First-principles data

niobium monoarsenide (I4_1md), freestanding 0.69-nm-thick (100)-oriented thin film, 4 layers of atoms, upper face decorated with ordered fluorine adatoms (2.4 nm⁻²), J ∥ [010], T = 300 K, decomposed by projected weight in spheres around the atoms; r2SCAN (remark: a slightly lower magnetic state may exist); G_ads/G_total (ballistic, adsorbed F): 0.5 %; ballistic conductance projected onto layer 1 from the top (Nb + As), normalized to the total: 21.2 %; ballistic conductance projected onto layer 2 from the top (Nb + As), normalized to the total: 21.9 %; ballistic conductance projected onto layer 3 from the top (Nb + As), normalized to the total: 23.6 %; ballistic conductance projected onto layer 4 from the top (Nb + As), normalized to the total: 32.8 %
CuAl2 (I4/mcm), free-standing 0.8 nm thick (100) film, 8 atomic layers, both faces Al-terminated and cut 1.09 Å above the next Al layer, 300 K, current along [001], by projection on atomic spheres; r2SCAN; relative contribution of atomic layer 5 from the top (aluminum) to the ballistic conductance: 8.1 %; relative contribution of atomic layer 6 from the top (copper) to the ballistic conductance: 23.5 %
elemental ruthenium (P6_3/mmc), freestanding 0.68-nm-thick (11-20)-oriented thin film, 5 layers of atoms, upper face decorated with ordered nitrogen adatoms (5 nm⁻²), J ∥ [0001], T = 300 K, decomposed by projected weight in spheres around the atoms; r2SCAN (remark: magnetic here, unlike the bulk, perhaps spuriously; functionals differ widely on its moments); G_ads/G_total (ballistic, adsorbed N): 1.7 %; fraction of the ballistic conductance carried by layer 1 from the top: 23.8 %; fraction of the ballistic conductance carried by layer 2 from the top: 15.1 %; fraction of the ballistic conductance carried by layer 3 from the top: 17.8 %; fraction of the ballistic conductance carried by layer 4 from the top: 17.1 %; fraction of the ballistic conductance carried by layer 5 from the top: 24.5 %
trimolybdenum silicide (Pm-3n), suspended 0.64 nm diameter [110]-oriented nanowire, periodic Mo11Si4 cell of 15 atoms, current parallel to the wire at 300 K, weighted by atomic-sphere projections; r2SCAN (remark: magnetic here, unlike the bulk, perhaps spuriously; functionals differ widely on its moments; its moments gain little, and may vanish with more k-points; very sensitive to the Fermi level); relative contribution of under-coordinated atoms to the ballistic conductance: 97.0 %
Pt2Si (I4/mmm), free-standing 1.83 nm thick (112) film, 9 atomic layers, 300 K, current along [11-1], by projection on atomic spheres; r2SCAN; ballistic conductance projected onto layer 1 from the top (Pt + Si), normalized to the total: 12.7 %; ballistic conductance projected onto layer 2 from the top (Pt + Si), normalized to the total: 10.1 %; ballistic conductance projected onto layer 3 from the top (Pt + Si), normalized to the total: 10.5 %; ballistic conductance projected onto layer 4 from the top (Pt + Si), normalized to the total: 10.9 %; ballistic conductance projected onto layer 5 from the top (Pt + Si), normalized to the total: 11.7 %
gold (Fm-3m), freestanding 1.19-nm-thick (111)-oriented thin film, 5 layers of atoms, upper face decorated with ordered nitrogen adatoms (6.8 nm⁻²), J ∥ [10-1], T = 300 K, decomposed by projected weight in spheres around the atoms; r2SCAN (remark: the adsorbed layer is unstable against desorbing as molecules); G_ads/G_total (ballistic, adsorbed N): 9.4 %; fraction of the ballistic conductance carried by layer 1 from the top: 18.1 %; fraction of the ballistic conductance carried by layer 2 from the top: 14.9 %; fraction of the ballistic conductance carried by layer 3 from the top: 19.9 %; fraction of the ballistic conductance carried by layer 4 from the top: 18.7 %; fraction of the ballistic conductance carried by layer 5 from the top: 19.0 %
tantalum heminitride (P-3m1), freestanding 2.45-nm-thick (0001)-oriented thin film, 15-atomic-layer slab, Ta-terminated on both sides, unrelaxed spacing of 1.26 Å to the subsurface N layer, T = 300 K, transport along [11-20], projected onto atomic spheres; r2SCAN; relative contribution of atomic layer 1 from the top (tantalum) to the ballistic conductance: 8.2 %; relative contribution of atomic layer 2 from the top (nitrogen) to the ballistic conductance: 1.6 %; relative contribution of atomic layer 3 from the top (tantalum) to the ballistic conductance: 8.3 %; relative contribution of atomic layer 4 from the top (tantalum) to the ballistic conductance: 8.6 %; relative contribution of atomic layer 5 from the top (nitrogen) to the ballistic conductance: 1.8 %; relative contribution of atomic layer 6 from the top (tantalum) to the ballistic conductance: 11.6 %
niobium monophosphide (I4_1md), freestanding 0.67-nm-thick (100)-oriented thin film, 4 layers of atoms, upper face decorated with ordered fluorine adatoms (2.6 nm⁻²), J ∥ [010], T = 300 K, decomposed by projected weight in spheres around the atoms; r2SCAN; G_ads/G_total (ballistic, adsorbed F): 0.7 %; ballistic conductance projected onto layer 1 from the top (Nb + P), normalized to the total: 25.1 %; ballistic conductance projected onto layer 2 from the top (Nb + P), normalized to the total: 18.1 %; ballistic conductance projected onto layer 3 from the top (Nb + P), normalized to the total: 21.5 %; ballistic conductance projected onto layer 4 from the top (Nb + P), normalized to the total: 34.6 %
PtAl (P2_13), freestanding 4.88-nm-thick (100)-oriented thin film, projected on atom-centered spheres, at 300 K, transport along the better-conducting in-plane <100> axis, 40 atomic layers thick, two Al/Pt surfaces each cut 0.92 Å above the adjacent Al/Pt layer; r2SCAN; ballistic conductance projected onto layer 37 from the top (Al + Pt), normalized to the total: 3.7 %; ballistic conductance projected onto layer 38 from the top (Al + Pt), normalized to the total: 3.5 %; ballistic conductance projected onto layer 39 from the top (Al + Pt), normalized to the total: 5.7 %; ballistic conductance projected onto layer 40 from the top (Al + Pt), normalized to the total: 5.3 %
OsAl (Pm-3m), freestanding 3.03-nm-thick (111)-oriented thin film, conduction along [10-1] at 300 K, decomposed by atomic-sphere projection, 35 layers of atoms, each face ending in aluminum; r2SCAN; relative contribution of atomic layer 19 from the top (aluminum) to the ballistic conductance: 0.1 %; relative contribution of atomic layer 20 from the top (osmium) to the ballistic conductance: 5.7 %; relative contribution of atomic layer 21 from the top (aluminum) to the ballistic conductance: 0.1 %; relative contribution of atomic layer 22 from the top (osmium) to the ballistic conductance: 5.7 %; relative contribution of atomic layer 23 from the top (aluminum) to the ballistic conductance: 0.2 %; relative contribution of atomic layer 24 from the top (osmium) to the ballistic conductance: 5.9 %
ScAl (Pm-3m), freestanding 1.85-nm-thick (111)-oriented thin film, conduction along [10-1] at 300 K, decomposed by atomic-sphere projection, 19 layers of atoms, each face ending in aluminum; r2SCAN; relative contribution of atomic layer 1 from the top (aluminum) to the ballistic conductance: 2.7 %; relative contribution of atomic layer 2 from the top (scandium) to the ballistic conductance: 9.4 %; relative contribution of atomic layer 3 from the top (aluminum) to the ballistic conductance: 0.6 %; relative contribution of atomic layer 4 from the top (scandium) to the ballistic conductance: 8.6 %; relative contribution of atomic layer 5 from the top (aluminum) to the ballistic conductance: 1.1 %; relative contribution of atomic layer 6 from the top (scandium) to the ballistic conductance: 9.4 %
Os2Al3 (I4/mmm), free-standing 1.27 nm thick (101) film, 21 atomic layers, both faces Al-terminated and cut 0.59 Å above the next Al layer, 300 K, current along [010], by projection on atomic spheres; r2SCAN (remark: magnetic here, unlike the bulk, perhaps spuriously; functionals differ widely on its moments); relative contribution of atomic layer 19 from the top (osmium) to the ballistic conductance: 14.1 %; relative contribution of atomic layer 20 from the top (aluminum) to the ballistic conductance: 1.7 %; relative contribution of atomic layer 21 from the top (aluminum) to the ballistic conductance: 0.9 %
titanium disilicide (Fddd), freestanding 2.98-nm-thick (001)-oriented thin film, a shortest and c longest, 14 atomic planes, 5.1 N adatoms per nm² in an ordered array on the upper surface, 300 K, current ∥ [1-10], atomic-sphere projection; r2SCAN (remark: magnetic here, unlike the bulk, perhaps spuriously; functionals differ widely on its moments); ballistic conductance projected onto layer 12 from the top (Ti + Si), normalized to the total: 6.2 %; ballistic conductance projected onto layer 13 from the top (Ti + Si), normalized to the total: 5.7 %; ballistic conductance projected onto layer 14 from the top (Ti + Si), normalized to the total: 10.2 %
TaSi2 (P6222), free-standing 0.82 nm diameter [10-10] nanowire, 30 atoms per repeat, as Ta10Si20, 300 K, current along the wire, by projection on atomic spheres; r2SCAN; relative contribution of under-coordinated atoms to the ballistic conductance: 90.0 %
tantalum(IV) carbide (Fm-3m), freestanding 2.9-nm-thick (100)-oriented thin film, decomposed using atomic-sphere projections, conduction along [011] at 300 K, film of 13 atomic planes; r2SCAN; ballistic conductance projected onto layer 7 from the top (Ta + C), normalized to the total: 7.3 %
triniobium aluminide (Pm-3n), freestanding 1.09-nm-thick (111)-oriented thin film, conduction along [10-1] at 300 K, decomposed by atomic-sphere projection, 15 layers of atoms, each face ending in aluminum; r2SCAN; relative contribution of atomic layer 1 from the top (aluminum) to the ballistic conductance: 0.6 %; relative contribution of atomic layer 2 from the top (niobium) to the ballistic conductance: 15.2 %; relative contribution of atomic layer 3 from the top (aluminum) to the ballistic conductance: 0.4 %; relative contribution of atomic layer 4 from the top (niobium) to the ballistic conductance: 12.6 %; relative contribution of atomic layer 5 from the top (aluminum) to the ballistic conductance: 0.2 %; relative contribution of atomic layer 6 from the top (niobium) to the ballistic conductance: 13.5 %
cobalt monosilicide (P2_13), freestanding 1.75-nm-thick (100)-oriented thin film, thickness: 32 atomic layers, both terminations: Co/Si, cut 0.87 Å above the next Co/Si layer, top-face adsorbate: N (ordered, 5.2 atoms/nm²), T: 300 K, current: in-plane <100> axis of higher conductance, projection: atomic spheres; r2SCAN (remark: magnetic here, unlike the bulk, perhaps spuriously; functionals differ widely on its moments); relative contribution of atomic layer 24 from the top (cobalt) to the ballistic conductance: 6.7 %; relative contribution of atomic layer 25 from the top (cobalt) to the ballistic conductance: 7.2 %; relative contribution of atomic layer 26 from the top (silicon) to the ballistic conductance: 0.6 %; relative contribution of atomic layer 27 from the top (silicon) to the ballistic conductance: 0.5 %; relative contribution of atomic layer 28 from the top (cobalt) to the ballistic conductance: 6.9 %; relative contribution of atomic layer 29 from the top (cobalt) to the ballistic conductance: 12.8 %